Computed values

According to r2SCAN, Zn at the symmetric [1-100] tilt grain boundary with (11-23) boundary plane in hcp Ru (on a Ru site at a distance of 0.6 Å from the grain boundary plane, 1 solute atom per 0.83 nm² of boundary) (remark: this method missed its lab check) has an E_seg vs. substitutional solute in bulk Ru (E_seg < 0: segregation favored) of -0.76 eV.